Simulation summary

* Ag3Cd (Pm-3m): OFR2 formation enthalpy -0.1 eV per atom